Computed values

LAK on r2SCAN geometries gives an O atom (bonded to 3 Ga at 1.86 to 1.94 Å) in In-Ga-Zn oxide (amorphous, 1:2:1 metal atomic ratio) (defect-free, quenched sample 1) (remark: such values missed their lab check; a learned potential made the glass) an oxygen-17 quadrupolar coupling C_Q of 4.65 MHz. r2SCAN gives an O atom (bonded to 2 In and 1 Zn; to 2 In and 2 Zn without the defect; 2.70 Å from the defect) at an O vacancy holding one H (charge -1; as H on metal; the missing O was bonded to 1 In, 1 Ga and 2 Zn; nearest metals Zn at 1.9 Å, Zn at 2.1 Å, In at 2.7 Å, Ga at 2.7 Å and Zn at 3.1 Å) in amorphous InGaZnO4 (remark: such values missed their lab check; a learned potential made the glass; metals trap two of the electrons, and in HSE06 such forms are almost never as stable as charge +1) an oxygen-17 quadrupolar coupling C_Q of 4.28 MHz and an EFG asymmetry parameter η of 0.04.